Simulation summary

rev-vdW-DF2 on r2SCAN+rVV10 geometries run on amorphous SiO2 with one OH group to six Si (modelled as Si36O75H6), reaction Si-OH + HBr → Si-Br + H2O of one molecule with one Si-OH bond, at one 1.62 Å bond picked for a low transition state, with the attacked Si bonded to 4 O, and the leaving O to 1 H and 1 Si at an angle of 124° to the bond (remark: not checked against measurements; the glass is a bond-switching model) finished: energy of the unreacted molecule adjacent to the bond vs. the isolated molecule and guest-free glass = 0.06 eV
PBE0-D3(BJ) on r2SCAN+rVV10 geometries run on non-crystalline Ga2O3, reaction Ga-O + HF → Ga-F + H-O of one molecule with one Ga-O bond, one bond chosen as representative, 1.84 Å long, coordination 5 O at the attacked Ga and 3 Ga at the leaving O, angles to the bond at that O 99° and 129° (remark: not checked against measurements; a learned potential made the glass; other bonds change too; the search is unsure in glasses with a metal) finished: energy of the unreacted molecule adjacent to the bond vs. the isolated molecule and guest-free glass = -0.62 eV
rev-vdW-DF2 on r2SCAN+rVV10 geometries run on amorphous WO3, reaction W-O + H2 → W-H + H-O of one molecule with one W-O bond, at one 2.02 Å bond picked as typical, with the attacked W bonded to 5 O, and the leaving O to 2 W at an angle of 170° to the bond (remark: not checked against measurements; a learned potential made the glass; its cells are open ones, with large voids; the search is unsure in glasses with a metal) finished: energy of the unreacted molecule adjacent to the bond vs. the isolated molecule and guest-free glass = -0.11 eV
r2SCAN+rVV10 run on amorphous Al2SiO5, reaction Si-O + H2 → Si-H + H-O of one molecule with one Si-O bond, at one 1.57 Å bond picked for a low transition state, with the attacked Si bonded to 4 O, and the leaving O to 1 Si and 1 Al at an angle of 147° to the bond (remark: not checked against measurements; a learned potential made the glass; the search is unsure in glasses with a metal) finished: energy of the unreacted molecule adjacent to the bond vs. the isolated molecule and guest-free glass = 0.08 eV
rev-vdW-DF2 on r2SCAN+rVV10 geometries run on non-crystalline GeSe2, reaction Ge-Se + H2O → Ge-OH + H-Se of one molecule with one Ge-Se bond, single reaction site picked for a low TS: breaking bond 2.41 Å, first shell of attacked Ge 4 Se, first shell of leaving Se 2 Ge, angle at leaving atom 108° (remark: not checked against measurements; a learned potential made the glass) finished: energy of the unreacted molecule adjacent to the bond vs. the isolated molecule and guest-free glass = -0.36 eV
rev-vdW-DF2 on r2SCAN+rVV10 geometries run on non-crystalline As2Se3, reaction Se-Se + HCl → Se-Cl + H-Se of one molecule with one Se-Se bond, one bond chosen as typical (2.33 Å), attacked Se coordinated by 1 Se and 1 As, leaving Se by 1 Se and 1 As, angle to the bond 108° (remark: not checked against measurements; a learned potential made the glass) finished: energy of the unreacted molecule adjacent to the bond vs. the isolated molecule and guest-free glass = -0.32 eV
r2SCAN on r2SCAN+rVV10 geometries run on non-crystalline InGaZnO4, reaction Zn-O + H2S → Zn-SH + H-O of one molecule with one Zn-O bond, at one 2 Å bond picked for a low transition state, with the attacked Zn bonded to 4 O, and the leaving O to 1 Ga, 2 Zn and 1 In at angles of 111°, 120° and 122° to the bond (remark: not checked against measurements; a learned potential made the glass; other bonds change too; the search is unsure in glasses with a metal) finished: energy of the unreacted molecule adjacent to the bond vs. the isolated molecule and guest-free glass = 2.06 eV
r2SCAN on r2SCAN+rVV10 geometries run on amorphous ZnSnO3, reaction Zn-O + H2O → Zn-OH + H-O of one molecule with one Zn-O bond, at one 2 Å bond picked for a low transition state, with the attacked Zn bonded to 4 O, and the leaving O to 2 Zn and 1 Sn at angles of 97° and 125° to the bond (remark: not checked against measurements; a learned potential made the glass; other bonds change too; the search is unsure in glasses with a metal; includes a lasting rearrangement of the glass) finished: energy of the unreacted molecule adjacent to the bond vs. the isolated molecule and guest-free glass = -0.09 eV
PBE0-D3(BJ) on r2SCAN+rVV10 geometries run on non-crystalline GeS2, reaction Ge-S + HBr → Ge-Br + H-S of one molecule with one Ge-S bond, single reaction site picked for a low TS: breaking bond 2.21 Å, first shell of attacked Ge 4 S, first shell of leaving S 2 Ge, angle at leaving atom 99° (remark: not checked against measurements; a learned potential made the glass) finished: energy of the unreacted molecule adjacent to the bond vs. the isolated molecule and guest-free glass = -0.51 eV
r2SCAN+rVV10 run on glassy phosphosilicate network of composition Si32P4O74 with 0.125 P atoms per Si, reaction P-O + CH3OH → P-OCH3 + H-O of one molecule with one P-O bond, at a representative 1.56 Å P–O bond, attacked P coordinated by 4 O, leaving O by 1 P and 1 Si, P–O–Si angle 144° (remark: not checked against measurements; the glass is a bond-switching model) finished: energy of the unreacted molecule adjacent to the bond vs. the isolated molecule and guest-free glass = -0.69 eV
rev-vdW-DF2 on r2SCAN+rVV10 geometries run on non-crystalline Y2Si2O7, reaction Y-O + NH3 → Y-NH2 + H-O of one molecule with one Y-O bond, a single bond of length 2.39 Å selected for low TS energy, target Y bound to 8 O, departing O bound to 1 Si plus 2 Y at 92° and 112° from the bond (remark: not checked against measurements; a learned potential made the glass; other bonds change too; the search is unsure in glasses with a metal) finished: energy of the unreacted molecule adjacent to the bond vs. the isolated molecule and guest-free glass = -0.16 eV
r2SCAN on r2SCAN+rVV10 geometries run on amorphous Si4O5N2, reaction Si-O + H2 → Si-H + H-O of one molecule with one Si-O bond, at one 1.69 Å bond picked for a low transition state, with the attacked Si bonded to 3 N and 1 O, and the leaving O to 2 Si at an angle of 94° to the bond (remark: not checked against measurements; a learned potential made the glass) finished: energy of the unreacted molecule adjacent to the bond vs. the isolated molecule and guest-free glass = 0.04 eV
r2SCAN on r2SCAN+rVV10 geometries run on amorphous Si28B6P4O75 (BPSG, 3 B : 2 P : 14 Si), reaction Si-O + CH3OH → Si-OCH3 + H-O of one molecule with one Si-O bond, one bond chosen as representative, 1.62 Å long, coordination 4 O at the attacked Si and 2 Si at the leaving O, angle at that O 143° (remark: not checked against measurements; the glass is a bond-switching model) finished: energy of the unreacted molecule adjacent to the bond vs. the isolated molecule and guest-free glass = 0.43 eV
r2SCAN on r2SCAN+rVV10 geometries run on non-crystalline HfSiO4, reaction Hf-O + CH3OH → Hf-OCH3 + H-O of one molecule with one Hf-O bond, one bond chosen as representative, 2.02 Å long, coordination 6 O at the attacked Hf and 3 Hf at the leaving O, angles to the bond at that O 113° and 147° (remark: not checked against measurements; a learned potential made the glass; other bonds change too; the search is unsure in glasses with a metal) finished: energy of the unreacted molecule adjacent to the bond vs. the isolated molecule and guest-free glass = 0.57 eV
PBE0-D3(BJ) on r2SCAN+rVV10 geometries run on non-crystalline La2Si2O7, reaction La-O + H2 → La-H + H-O of one molecule with one La-O bond, one representative scissile bond (2.53 Å), attacked La centre bound to 8 O, leaving-group O bound to 4 La at 93°, 103° and 111° to the scissile bond (remark: not checked against measurements; a learned potential made the glass; other bonds change too; the search is unsure in glasses with a metal; counted from a lower form of the glass) finished: energy of the unreacted molecule adjacent to the bond vs. the isolated molecule and guest-free glass = 0.43 eV
r2SCAN on r2SCAN+rVV10 geometries run on a-SiOC (9 at.% C, H-free, Si42C10O64 supercell), reaction Si-C + CH3OH → Si-OCH3 + H-C of one molecule with one Si-C bond, attack at Si with 2 O and 2 C nearest neighbors, breaking a typical 1.92 Å bond to C, which has 4 Si neighbors and bond angles of 100°, 110° and 113° with that bond (remark: not checked against measurements; the glass is a bond-switching model) finished: energy of the unreacted molecule adjacent to the bond vs. the isolated molecule and guest-free glass = -0.29 eV